* TiIr3O8 (R-3, rhombohedral): GGA-PBEsol density of states within about 0.4 eV of the Fermi energy 0.447 states/eV per atom, modulus of rigidity (Hill average) 141.4 GPa, Hill-averaged Young's modulus 367.6 GPa, elastic constant C11 491.0 GPa, elastic constant C12 189.6 GPa, elastic constant C13 227.5 GPa
* 1T-CrS2: MS1 density of states within about 0.4 eV of the Fermi energy 0.523 states/eV per atom, spin polarization near the Fermi level 65.37 %, highest spin magnetic moment among all atomic sites 2.616 Bohr magnetons